Computed values

Calculations on Cd3InGaGeO8 [Cm] with DFT-LDA yield an average electron effective mass of 0.17 m_0.
With GLLB-SC, we obtain for Si2Se3S [C2] an average electron effective mass of 0.58 m_0.
Calculations on SnSiO4 [P2] with DFT (PBE) yield an average electron effective mass of 0.53 m_0.
With DFT (PBEsol), we obtain for Cd3F2Br3Cl [Fmm2] an average electron effective mass of 0.28 m_0.
With LAK, we obtain for a free-standing 2D crystal of alpha-stannous selenide (1L nanosheet) (remark: doubtful) an average electron effective mass of 0.14 m_0.
With DFT (PBEsol), we obtain for Ag2Mg4Ga2Se3S5 [P1] an average electron effective mass of 0.18 m_0.
Calculations on B4PN3 [P-43m] with DFT (PBE) yield an average electron effective mass of 0.35 m_0.
Calculations on the yttrium lutetium tantalum oxide YLuTa2O8 [P2] with DFT (PBE) yield an average electron effective mass of 2.17 m_0.
Calculations on Ba3SrF4Cl4 [I4mm] with DFT (PBE) yield an average electron effective mass of 0.59 m_0.
Calculations on a free-standing 2D crystal of zirconium tin sulfide ZrSn2S6 [C2/m] (1L nanosheet) with DFT-LDA yield an average electron effective mass of 0.55 m_0.
Calculations on a free-standing 2D crystal of hafnium zirconium sulfide Hf3ZrS8 with GLLB-SC (remark: doubtful) yield an average electron effective mass of 0.52 m_0.
With PBE+D3(BJ), we obtain for In2AlGaS2Se2 [Pm] an average electron effective mass of 0.16 m_0.
Calculations on Y4Ti3SnO14 [R-3m] with TPSS yield an average electron effective mass of 1.64 m_0.
With DFT (PBE), we obtain for SnGe2SeTe2 [P3m1] an average electron effective mass of 0.21 m_0.
Calculations on Si2Te3S [C2] with mBJ yield an average electron effective mass of 0.72 m_0.
With DFT (PBE), we obtain for the lutetium tantalum niobium oxide Lu2TaNbO8 [P2] an average electron effective mass of 3.86 m_0.
Calculations on a free-standing 2D crystal of Cd3Br4Cl2 [P-1] (2-layer-thick film) with rev-vdW-DF2 yield an average electron effective mass of 0.34 m_0.
With WC, we obtain for the lutetium scandium tantalum oxide Lu2ScTaO7 [Ama2] an average electron effective mass of 1.12 m_0.
With PBE+D3(BJ), we obtain for Hf2Sn3S5Se5 [P3m1] an average electron effective mass of 0.47 m_0.
Calculations on bismuth vanadium tetraoxide [P4/nbm] with PBE+U (remark: doubtful) yield an average electron effective mass of 1.01 m_0.
With DFT (PBE), we obtain for Sn2Ge2SeTe3 [Cm] (remark: doubtful: the gap is so narrow that the bands may be inverted) an average electron effective mass of 0.20 m_0.
With AM05, we obtain for TiSn2S6 [C2/m] (remark: doubtful: the gap is so narrow that the bands may be inverted) an average electron effective mass of 1.25 m_0.
With DFT-LDA, we obtain for a free-standing 2D crystal of Sb4Se3Te3 [P2/m] (2-layer-thick film) (remark: doubtful: the gap is so narrow that the bands may be inverted) an average electron effective mass of 0.10 m_0.
With DFT (PBE), we obtain for ScAlBr4Cl2 [P-1] (remark: doubtful) an average electron effective mass of 1.10 m_0.